| crystal | case | theory | association energy for B_Si (q = -1) + Li_i (q = +1) -> (B_Si–Li_i) (q = 0) (positive if bound) [eV] |
|---|---|---|---|
| silicon | Li interstitial adjacent to substitutional B | DFT-r2SCAN | 0.48 |